Compound	Symmetry	Method	Largest atomic spin magnetic moment [μ_B]
KVW2O8	Imma, orthorhombic	r2SCAN	1.760